DFT results

When the radium boride RaB6 in No. 221 is calculated with r2SCAN+rVV10, the volume per atom is 11 Å³ per atom.
When MnAlTi5TaO16 in No. 35 is calculated with r2SCAN+U, the volume per atom is 10 Å³ per atom.
We ran hybrid DFT (HSE06) on Cu4Si5O12 in No. 114 (non-spin-polarized) and found that its volume per atom is 17 Å³ per atom.
When Al2Cr4O9 in P-3c1 is calculated with hybrid DFT (HSE06), the volume per atom is 9 Å³ per atom.